compound; system; functional; remark; vacuum-level shift ΔE_vac from the unmodified surface, with the slab-interior potential as reference [eV]
GaN(0001) with 1.0 × 10¹⁴ HCl/cm² adsorbed on an initial termination of 75% Ga–NH2 and 25% Ga–NH3; 1.05 nm^2 surface supercell; HSE06//r2SCAN+rVV10; "a rebuilt layer, which a real surface needn't reach; the polar slab has an unscreened field"; 0.70